| compound | system | method | remark | transition-state energy relative to the isolated neutral site and gas-phase HF [eV] |
|---|---|---|---|---|
| a regular Al-O bond near the interface of Al2O3 on 4H-SiC(0001) | 1.3 Å into the amorphous Al2O3 from interface 1, the Si face, (0001), of 4H-SiC against Al2O3, total charge 0, reaction: among the atoms of Al-O + HF, a step that breaks O-H and forms O-H | RPBE | one path at one site in one model; a more direct path may be much lower; not checked against measurements | 1.06 |